1. MgLa in P4/nmm: MACE-MPA-0 (machine-learned potential) formation energy -0.04 eV/atom; vs experimental value: MgLa (Pm-3m): formation enthalpy -24.3 kJ/mol (298 K)
2. trigonal TiSnSe4 in P-3m1: optB86b-vdW formation energy -0.72 eV/atom
3. orthorhombic CoNiAl2 in Pmc21: PET-OMat-S (machine-learned potential) formation energy -0.46 eV/atom
4. HfCu2Zn in P4/mmm: HSE06 formation energy 0.05 eV/atom